We ran r²SCAN on rhombohedral disilicon dinitride oxide [R3, rhombohedral] and found that its density is 2.02 g/cm³, its energy above competing phases is 237 meV/atom and its cohesive energy is 5.94 eV/atom. In the lab, Si2ON2 (orthorhombic, Cmc21) shows a density of 2.81 g/cm³ (theoretical (full) density).
We ran PBE on orthorhombic potassium tribromide [Pnma, orthorhombic] and found that its density is 3.20 g/cm³, its energy above competing phases is -40 meV/atom and its cohesive energy is 2.18 eV/atom.
We ran r²SCAN on monoclinic calcium iodate [C2/c, monoclinic] and found that its density is 4.43 g/cm³, its energy above competing phases is 33 meV/atom and its cohesive energy is 3.49 eV/atom. When Ca(IO3)2 (lautarite, P21/c) is measured, the density is 4.59 g/cm³ (293 K).
We ran r²SCAN on trigonal Li5Au2Ge2 [P-3m1, trigonal] and found that its density is 6.98 g/cm³, its energy above competing phases is 0 meV/atom, its cohesive energy is 2.98 eV/atom and its states at Fermi level is 0.16 per eV per atom.
When orthorhombic RbBeF3 [P212121, orthorhombic] is calculated with PBE, the density is 2.87 g/cm³, the energy above competing phases is -12 meV/atom and the cohesive energy is 4.74 eV/atom.
When tetragonal Na5CuO2S [P4/mmm, tetragonal] is calculated with r2SCAN+rVV10, the density is 2.47 g/cm³, the energy above competing phases is -10 meV/atom and the cohesive energy is 3.33 eV/atom.
We ran r2SCAN+U+rVV10 on triclinic MoO3·2H2O [P1, triclinic] and found that its density is 2.80 g/cm³ and its energy above competing phases is 23 meV/atom. When H2MoO4(H2O)1 (P21/c) is measured, the density is 3.124 g/cm³ (given as specific gravity).
When NiMnO2 [R-3m] is calculated with r2SCAN+rVV10, the density is 6.24 g/cm³, the energy above competing phases is 65 meV/atom and the cohesive energy is 5.10 eV/atom.
When trigonal La3Cu2Br2 [P-3m1, trigonal] is calculated with r²SCAN, the density is 6.15 g/cm³, the energy above competing phases is 48 meV/atom, the cohesive energy is 4.14 eV/atom and the states at Fermi level is 0.65 per eV per atom.
When La2Pt2Bi [P4/mbm] is calculated with PBE, the density is 11.28 g/cm³, the energy above competing phases is 4 meV/atom, the cohesive energy is 5.50 eV/atom and the states at Fermi level is 0.56 per eV per atom.
When triclinic diiron trioxide [P-1, triclinic] is calculated with r2SCAN+U, the density is 4.84 g/cm³ and the energy above competing phases is 68 meV/atom. When Fe2O3 (hematite, R-3c) is measured, the density is 5.26 g/cm³ (specific gravity).
We ran r²SCAN on amblygonite (LiAl(PO4)F) and found that its density is 3.11 g/cm³, its energy above competing phases is -26 meV/atom and its cohesive energy is 5.57 eV/atom. In experiments on it, the density is 3 g/cm³ (amblygonite).
When orthorhombic Fe2AlO4 [Imma, orthorhombic] is calculated with r2SCAN+U, the density is 4.70 g/cm³ and the energy above competing phases is 56 meV/atom.
We ran r2SCAN+U on triclinic MnVO4 [P-1, triclinic] and found that its density is 4.63 g/cm³.
When rhombohedral CaU2N4 [R-3m, rhombohedral] is calculated with r²SCAN, the density is 9.61 g/cm³, the cohesive energy is 6.17 eV/atom and the states at Fermi level is 0.34 per eV per atom.
We ran r²SCAN on ScVO4 [P2/c] and found that its density is 4.34 g/cm³, its energy above competing phases is 57 meV/atom and its cohesive energy is 6.43 eV/atom. When ScVO4 (I41/amd) is measured, the density is 3600 kg/m³, or 3.6 g/cm³.